With PBEsol, we obtain for the (110) face of ZnTe (thickness t = 13.1 Å) (remark: doubtful: it includes the strain energy of another functional's geometry) a γ$_{surf}$ of 0.34 J/m2. Measurements on the (110) surface of ZnTe (F-43m) find a surface energy of 0.56 J/m² ((110) face, fracture energy, fracture experiments). Calculations on the (001) face of orthorhombic InI (Cmcm, #63) (thickness t = 9.3 Å) with r2SCAN yield a computed band gap E$_g$ of 2.08 eV. With PBE, we obtain for the (100) surface of rutile SnO2 (P42/mnm) (11.9 Å film) a computed band gap E$_g$ of 1.58 eV. When bulk SnO2 (P42/mnm) is measured, the band gap is 3.47 eV (298 K). With PET-OMat-S (machine-learned potential), we obtain for Ga incorporated on the Si sublattice (Ga$_\text{Si}$) (site 1 of 2) in monoclinic Ge$_3$Si$_3$N$_8$ (C2, #5) (sublattice concentration 1/6) an energy of substitution of 2.43 eV. With SevenNet-l3i5 (machine-learned potential), we obtain for a neutral Al vacancy defect (Vac$_\text{Al}$) (site 3 of 3) in triclinic AlGaAs$_2$ (P1, #1) (vs. pure elements, 24 atoms/cell) an E$_f$ of 2.58 eV. Calculations on the (010) face of orthorhombic SnCd$_2$O$_4$ (thickness t = 15.2 Å) with HSE06@PBE yield an IP of 7.12 eV. With PBEsol, we obtain for Se incorporated on the S sublattice (Se$_\text{S}$) in pyrite-type CdS$_2$ (sublattice concentration 1/16) a computed widest gap in the density of states around E$_F$ of 1.021 eV and a computed energy gap between occupied and unoccupied states of 1.021 eV. With GFN1-xTB (tight binding), we obtain for MoNbS2Se2 (P-6m2) a DOS within ~0.4 eV of E$_F$ of 0.534 states/eV per atom. Calculations on Ga incorporated on the Sn sublattice (Ga$_\text{Sn}$) in cubic SnGe (F$\bar{4}$3m, #216) (sublattice concentration 1/16) with r2SCAN (remark: doubtful: it includes the strain energy of another functional's geometry) yield an energy of substitution of -0.03 eV. With PBEsol+D3(BJ), we obtain for the (110) face of tetragonal CaSrTe$_2$ (P4/mmm, #123) (thickness t = 19.4 Å) an E$_{vac}$ − E$_{CBM}$ of 2.62 eV. Calculations on YHo3N4 (Pm-3m) with PET-OMat-S (machine-learned potential) yield a transverse acoustic velocity v$_T$ in polycrystalline form of 3.685 km s⁻¹ and a Debye temperature from elastic constants of 495.5 K. Calculations on the (11-20) surface of CdZnTe2 (P3m1) (4.5 Å film) with WC (remark: doubtful: it includes the strain energy of another functional's geometry) yield a γ$_{surf}$ of 0.24 J/m2.